Calculated properties

* Ta2N in P-31m, Ta migration by the vacancy mechanism, self-diffusion, rich limits set by the pure elements or spontaneous vacancies, ignoring other compounds: r2SCAN (remark: this method missed its lab check; diffusion in real samples may be far faster) Q with thermal equilibrium vacancies (Ta-rich limit) 6.21 eV, Q with thermal equilibrium vacancies (N-rich limit) 4.67 eV
* TaSi2 (tantalum disilicide) in P6_222, vacancy-mediated migration of Li, on Si's site, paired with a vacancy of Si, rich limits set by the pure elements or spontaneous vacancies, ignoring other compounds: optB86b-vdW on r2SCAN geometries (remark: the same calculation in r2SCAN missed its lab check; a lower, disordered structure isn't counted; diffusion in real samples may be far faster) Q with thermal equilibrium vacancies (Ta-rich limit) 2.00 eV, Q with thermal equilibrium vacancies (Si-rich limit) 2.68 eV
* VN (vanadium(III) nitride) in P-6m2, vacancy-mediated migration of Ru, on V's site, paired with a vacancy of V, rich limits set by the pure elements or spontaneous vacancies, ignoring other compounds: optB86b-vdW on r2SCAN geometries (remark: the same calculation in r2SCAN missed its lab check; diffusion in real samples may be far faster) Q with thermal equilibrium vacancies (V-rich limit) 7.13 eV, Q with thermal equilibrium vacancies (N-rich limit) 4.39 eV
* CuAl2 (copper dialuminide) in I4/mcm, vacancy-mediated migration of In, on Al's site, paired with a vacancy of Al, rich limits set by the pure elements or spontaneous vacancies, ignoring other compounds: PBEsol on r2SCAN geometries (remark: the same calculation in r2SCAN missed its lab check; diffusion in real samples may be far faster) Q with thermal equilibrium vacancies (Cu-rich limit) 1.75 eV, Q with thermal equilibrium vacancies (Al-rich limit) 2.01 eV
* MoC (molybdenum monocarbide) in P-6m2, vacancy-mediated migration of Co, on C's site, paired with a vacancy of C, rich limits set by the pure elements or spontaneous vacancies, ignoring other compounds: PBEsol on r2SCAN geometries (remark: the same calculation in r2SCAN missed its lab check; diffusion in real samples may be far faster) Q with thermal equilibrium vacancies (Mo-rich limit) 3.33 eV, Q with thermal equilibrium vacancies (C-rich limit) 3.78 eV
* HfN (hafnium(III) nitride) in Fm-3m, vacancy-mediated migration of Co, on Hf's site, paired with a vacancy of Hf, rich limits set by the pure elements or spontaneous vacancies, ignoring other compounds: optB86b-vdW on r2SCAN geometries (remark: the same calculation in r2SCAN missed its lab check; diffusion in real samples may be far faster) Q with thermal equilibrium vacancies (Hf-rich limit) 4.67 eV, Q with thermal equilibrium vacancies (N-rich limit) 3.01 eV
* Ti5Si3 (pentatitanium trisilicide) in P6_3/mcm, vacancy-mediated migration of Ru, on Ti's site, paired with a vacancy of Ti, rich limits set by the pure elements or spontaneous vacancies, ignoring other compounds: PBEsol on r2SCAN geometries (remark: the same calculation in r2SCAN missed its lab check; diffusion in real samples may be far faster) Q with thermal equilibrium vacancies (Ti-rich limit) 5.87 eV, Q with thermal equilibrium vacancies (Si-rich limit) 4.53 eV
* NiAl in Pm-3m, W migration by the vacancy mechanism, on Ni's site, paired with a vacancy of Ni, rich limits set by the pure elements or spontaneous vacancies, ignoring other compounds: r2SCAN (remark: this method missed its lab check; an upper bound; diffusion in real samples may be far faster) Q with thermal equilibrium vacancies (Ni-rich limit) 3.73 eV, Q with thermal equilibrium vacancies (Al-rich limit) 2.68 eV
* WC (tungsten monocarbide) in P-6m2, vacancy-mediated migration of Mg, on W's site, paired with a vacancy of W, rich limits set by the pure elements or spontaneous vacancies, ignoring other compounds: r2SCAN (remark: this method missed its lab check; may not be converged with the cell's size; diffusion in real samples may be far faster) Q with thermal equilibrium vacancies (W-rich limit) 9.30 eV, Q with thermal equilibrium vacancies (C-rich limit) 8.84 eV
* ZrB2 in P6/mmm, Ru migration by the vacancy mechanism, on Zr's site, paired with a vacancy of Zr, rich limits set by the pure elements or spontaneous vacancies, ignoring other compounds: PBEsol on r2SCAN geometries (remark: the same calculation in r2SCAN missed its lab check; may not be converged with the cell's size; an upper bound; diffusion in real samples may be far faster) Q with thermal equilibrium vacancies (Zr-rich limit) 10.33 eV, Q with thermal equilibrium vacancies (B-rich limit) 7.08 eV
* NbC (columbium carbide) in Fm-3m, vacancy-mediated migration of Al, on C's site, paired with a vacancy of C, rich limits set by the pure elements or spontaneous vacancies, ignoring other compounds: optB86b-vdW on r2SCAN geometries (remark: the same calculation in r2SCAN missed its lab check; diffusion in real samples may be far faster) Q with thermal equilibrium vacancies (Nb-rich limit) 2.17 eV, Q with thermal equilibrium vacancies (C-rich limit) 2.29 eV
* Mo2C (molybdenum hemicarbide) in Pbcn, vacancy-mediated migration of Al, on Mo's site, paired with a vacancy of Mo, axes a < c < b, rich limits set by the pure elements or spontaneous vacancies, ignoring other compounds: RPBE on r2SCAN geometries (remark: the same calculation in r2SCAN missed its lab check; diffusion in real samples may be far faster) Q with thermal equilibrium vacancies (Mo-rich limit) 4.94 eV, Q with thermal equilibrium vacancies (C-rich limit) 4.67 eV
* Ti2N (dititanium nitride) in P4_2/mnm, vacancy-mediated migration of Cu, on Ti's site, paired with a vacancy of Ti, rich limits set by the pure elements or spontaneous vacancies, ignoring other compounds: r2SCAN (remark: this method missed its lab check; diffusion in real samples may be far faster) Q with thermal equilibrium vacancies (Ti-rich limit) 5.79 eV, Q with thermal equilibrium vacancies (N-rich limit) 3.59 eV
* Os (osmium) in P6_3/mmc, vacancy-mediated migration of Ru, on Os's site, paired with a vacancy of Os: RPBE on r2SCAN geometries (remark: the same calculation in r2SCAN missed its lab check on differences between solutes) intrinsic diffusion activation energy (equilibrium vacancies) 6.04 eV, activation energy of diffusion at a fixed vacancy concentration 2.96 eV
* MoSi2 (moly disilicide) in I4/mmm, vacancy-mediated migration of Pt, on Si's site, paired with a vacancy of Si, rich limits set by the pure elements or spontaneous vacancies, ignoring other compounds: optB86b-vdW on r2SCAN geometries (remark: the same calculation in r2SCAN missed its lab check; may not be converged with the cell's size; an upper bound; diffusion in real samples may be far faster) Q with thermal equilibrium vacancies (Mo-rich limit) 2.15 eV, Q with thermal equilibrium vacancies (Si-rich limit) 2.84 eV
* Mo (molybdenum) in Im-3m, vacancy-mediated migration of Si, on Mo's site, paired with a vacancy of Mo: r2SCAN (remark: this method missed its lab check on differences between solutes) intrinsic diffusion activation energy (equilibrium vacancies) 4.32 eV, activation energy of diffusion at a fixed vacancy concentration 1.21 eV
* TiAl3 (titanium trialuminide) in I4/mmm, vacancy-mediated migration of Na, on Al's site, paired with a vacancy of Al, rich limits set by the pure elements or spontaneous vacancies, ignoring other compounds: optB86b-vdW on r2SCAN geometries (remark: the same calculation in r2SCAN missed its lab check; an upper bound; diffusion in real samples may be far faster) Q with thermal equilibrium vacancies (Ti-rich limit) 2.75 eV, Q with thermal equilibrium vacancies (Al-rich limit) 3.29 eV
* Zr (zirconium) in P6_3/mmc, vacancy-mediated migration of Ru, on Zr's site, paired with a vacancy of Zr: r2SCAN (remark: this method missed its lab check on differences between solutes) intrinsic diffusion activation energy (equilibrium vacancies) 2.94 eV, activation energy of diffusion at a fixed vacancy concentration 0.65 eV
* Cu (copper) in Fm-3m, vacancy-mediated migration of Na, on Cu's site, paired with a vacancy of Cu: r2SCAN (remark: this method missed its lab check on differences between solutes) intrinsic diffusion activation energy (equilibrium vacancies) 1.61 eV, activation energy of diffusion at a fixed vacancy concentration 0.45 eV
* TiN (titanium(III) nitride) in Fm-3m, vacancy-mediated migration of Ru, on N's site, paired with a vacancy of N, rich limits set by the pure elements or spontaneous vacancies, ignoring other compounds: r2SCAN (remark: this method missed its lab check; diffusion in real samples may be far faster) Q with thermal equilibrium vacancies (Ti-rich limit) 2.75 eV, Q with thermal equilibrium vacancies (N-rich limit) 4.96 eV
* W (wolfram) in Im-3m, vacancy-mediated migration of Cu, on W's site, paired with a vacancy of W: RPBE on r2SCAN geometries (remark: the same calculation in r2SCAN missed its lab check on differences between solutes) intrinsic diffusion activation energy (equilibrium vacancies) 4.75 eV, activation energy of diffusion at a fixed vacancy concentration 1.51 eV
* RuAl (ruthenium monoaluminide) in Pm-3m, vacancy-mediated migration of Mo, on Al's site, paired with a vacancy of Al, rich limits set by the pure elements or spontaneous vacancies, ignoring other compounds: r2SCAN (remark: this method missed its lab check; the vacancy wasn't relaxed in its final electronic state; diffusion in real samples may be far faster) Q with thermal equilibrium vacancies (Ru-rich limit) 6.57 eV, Q with thermal equilibrium vacancies (Al-rich limit) 7.99 eV
* Ti2AlN in P6_3/mmc, vacancy-mediated migration of Si, on Al's site, paired with a vacancy of Al: optB86b-vdW on r2SCAN geometries (remark: the same calculation in r2SCAN missed its lab check; diffusion in real samples may be far faster) E_a for diffusion, equilibrium c_v, vs. bulk Al 3.74 eV
* Ti (titanium) in P6_3/mmc, vacancy-mediated migration of Cu, on Ti's site, paired with a vacancy of Ti: optB86b-vdW on r2SCAN geometries (remark: the same calculation in r2SCAN missed its lab check on differences between solutes) intrinsic diffusion activation energy (equilibrium vacancies) 2.93 eV, activation energy of diffusion at a fixed vacancy concentration 0.75 eV